Computed values

crystal  space group  case  method  remark  result
W2MoVS8  Pmm2  -  PBE+D3(BJ)  -  density of states N(E) averaged over approximately E_F ± 0.4 eV 0.243 states/eV per atom
Au2V3S6Te  P-62m  -  LDA  doubtful: the average over energy may be far from the value at the Fermi level itself, and can even change the other way  density of states N(E) averaged over approximately E_F ± 0.4 eV 0.384 states/eV per atom
Y3Ni6Si2  Im-3m  uniaxial [111] strain of -1.2%  PBE  doubtful: the average over energy may be far from the value at the Fermi level itself, and can even change the other way  density of states N(E) averaged over approximately E_F ± 0.4 eV 0.757 states/eV per atom
Co3Ni2Si10  C2/m  -  PBE  -  density of states N(E) averaged over approximately E_F ± 0.4 eV 0.231 states/eV per atom
ZrCo6Ge6  P6/mmm  +3% biaxial strain in the (0001) plane, other dimensions held  PBE  -  density of states N(E) averaged over approximately E_F ± 0.4 eV 0.828 states/eV per atom; elastic strain energy 24.66 meV per atom; average in-plane stress (tensile positive) 9.439 GPa
TaW3S8  Cm  under biaxial strain of +1% in the (100) plane  PBE+D3(BJ)  doubtful  density of states N(E) averaged over approximately E_F ± 0.4 eV 0.223 states/eV per atom
Zn6As3BrCl2  P31m  lattice fixed to that of Zn6P3BrCl2  PBE+D4  -  density of states N(E) averaged over approximately E_F ± 0.4 eV 0.103 states/eV per atom
RuCoPtSi6  Cmcm  -  PBEsol  -  density of states N(E) averaged over approximately E_F ± 0.4 eV 0.371 states/eV per atom
Mo3SnS8  Pmm2  (010) plane strained biaxially by +2.4%, remaining dimensions unchanged  GFN1-xTB (tight binding)  doubtful: it relaxed to a cell whose proportions differ from the given one's by over 8%  density of states N(E) averaged over approximately E_F ± 0.4 eV 0.198 states/eV per atom; elastic strain energy 11.35 meV per atom; average in-plane stress (tensile positive) 3.994 GPa
WMo2ReS8  P3m1  -  PBE+D3(BJ)  -  density of states N(E) averaged over approximately E_F ± 0.4 eV 0.257 states/eV per atom; spin polarization ratio near the Fermi energy 7.16 %; maximum local spin moment 0.163 Bohr magnetons
Hf2Ti5N7  Immm  -3.6% biaxial strain in the (001) plane  PBEsol  -  density of states N(E) averaged over approximately E_F ± 0.4 eV 0.364 states/eV per atom; elastic strain energy 51.27 meV per atom; average in-plane stress (tensile positive) -23.95 GPa
ordered Zr0.25Ti0.75Se2  P-4m2  under biaxial strain of +2% in the (100) plane  MS2  -  density of states N(E) averaged over approximately E_F ± 0.4 eV 0.298 states/eV per atom